Simulation summary

## Ba2 Ir1 O4 in I4/mmm, No. 139
GAM results
DOS within ~0.4 eV of E_F: 0.513 states/eV per atom